First-principles data

## Al₂NP (R3m)
MACE-MPA-0 (machine-learned potential) results
remark: without LO-TO splitting
highest optical phonon frequency at Γ: 638 cm-1

## ordered InSe₀.₆₂₅S₀.₃₇₅ (Cm)
PET-OMAD-S+D3(BJ) (machine-learned potential) results
remark: without LO-TO splitting
highest optical phonon frequency at Γ: 298 cm-1

## AgCuAl (P3m1)
MACE-MPA-0 (machine-learned potential) results
remark: without LO-TO splitting
highest optical phonon frequency at Γ: 257 cm-1

## VNiSi (F-43m)
GGA-PBEsol results
remark: without LO-TO splitting
highest optical phonon frequency at Γ: 337 cm-1

## ordered Sn₀.₇₅Ge₀.₂₅SSe (P3m1)
PET-OMat-S+D3(BJ) (machine-learned potential) results
remark: without LO-TO splitting
highest optical phonon frequency at Γ: 316 cm-1

## MgZrRuGa (F-43m)
PET-OMAD-S (machine-learned potential) results
remark: without LO-TO splitting
highest optical phonon frequency at Γ: 278 cm-1

## SrGa₂Al₂ (C2/m)
GGA-PBEsol results
remark: without LO-TO splitting
highest optical phonon frequency at Γ: 391 cm-1

## ZrSnS₄ (P2/m)
PET-MAD-S 1.6+D3(BJ) (machine-learned potential) results
remark: without LO-TO splitting
highest optical phonon frequency at Γ: 346 cm-1

## Fe4Ni (I4/m)
EAM (force field) results
remark: without LO-TO splitting
highest optical phonon frequency at Γ: 294 cm-1

## ordered PtGe₀.₅Si₀.₅ (Pmn2₁)
PET-OMAD-S (machine-learned potential) results
remark: without LO-TO splitting
highest optical phonon frequency at Γ: 392 cm-1

## TaNb₂CN₂ (Immm)
LDA results
remark: without LO-TO splitting
highest optical phonon frequency at Γ: 679 cm-1

## ordered GaAs₀.₈Sb₀.₂ (Imm2)
PET-OMat-S (machine-learned potential) results
remark: without LO-TO splitting
highest optical phonon frequency at Γ: 249 cm-1

## Hg₂As₃I (C2/c)
GGA-PBEsol results
remark: without LO-TO splitting
highest optical phonon frequency at Γ: 252 cm-1

## Sc₅InN₆ (C2/m)
GGA-PBE results
remark: without LO-TO splitting
highest optical phonon frequency at Γ: 605 cm-1

## TiMo₄ (Fmmm)
PET-OMAD-S (machine-learned potential) results
remark: without LO-TO splitting
highest optical phonon frequency at Γ: 248 cm-1

## GeBiSbTe4 (R3m)
rev-vdW-DF2 results
remark: without LO-TO splitting
highest optical phonon frequency at Γ: 161 cm-1

## ordered Hg₀.₅Zn₀.₅Se₀.₅Te₀.₅ (R3m)
GGA-PBE results
remark: without LO-TO splitting
highest optical phonon frequency at Γ: 165 cm-1

## ordered Hf₀.₅Zr₀.₅N (P-6m2)
PET-MAD-S 1.6 (machine-learned potential) results
remark: without LO-TO splitting
highest optical phonon frequency at Γ: 646 cm-1

## InGaAlN₃ (P3m1)
PET-OMat-S (machine-learned potential) results
remark: without LO-TO splitting
highest optical phonon frequency at Γ: 725 cm-1

## ordered Ga₀.₂Al₀.₈As₀.₆Sb₀.₄ (R3m)
GGA-PBEsol results
remark: without LO-TO splitting
highest optical phonon frequency at Γ: 361 cm-1

## HfZr₂N₃ (I4/mmm)
MACE-MPA-0 (machine-learned potential) results
remark: without LO-TO splitting
highest optical phonon frequency at Γ: 453 cm-1

## HfTi3N2 (Amm2)
PET-MAD-S 1.6 (machine-learned potential) results
remark: without LO-TO splitting
highest optical phonon frequency at Γ: 612 cm-1

## Au₃AgIn (P3m1)
PET-OMAD-S (machine-learned potential) results
remark: without LO-TO splitting
highest optical phonon frequency at Γ: 157 cm-1

## CoPdNiSi6 (Imm2)
MACE-MPA-0 (machine-learned potential) results
remark: without LO-TO splitting
highest optical phonon frequency at Γ: 355 cm-1

## AgCu₄Al₅ (Cm)
PET-OMat-S (machine-learned potential) results
remark: without LO-TO splitting
highest optical phonon frequency at Γ: 365 cm-1

## RuNbO₄ (Cmmm)
MACE-MPA-0 (machine-learned potential) results
remark: without LO-TO splitting
highest optical phonon frequency at Γ: 609 cm-1

## Fe₅Ni (Cmmm)
GGA-PBEsol results
remark: without LO-TO splitting
highest optical phonon frequency at Γ: 332 cm-1

## HgZn₂S₂Se (Imm2)
GGA-PBEsol results
remark: without LO-TO splitting
highest optical phonon frequency at Γ: 314 cm-1

## ZrTa₄C₅ (Immm)
MACE-MPA-0 (machine-learned potential) results
remark: without LO-TO splitting
highest optical phonon frequency at Γ: 642 cm-1

## BiSb3Se3Te3 (Cm)
GGA-PBE results
remark: without LO-TO splitting
highest optical phonon frequency at Γ: 177 cm-1

## SnPtS₃Se (Pm)
PBE+D3(BJ) results
remark: without LO-TO splitting
highest optical phonon frequency at Γ: 323 cm-1

## ScZnAlO₄ (R3m)
SevenNet-0 (machine-learned potential) results
remark: without LO-TO splitting
highest optical phonon frequency at Γ: 674 cm-1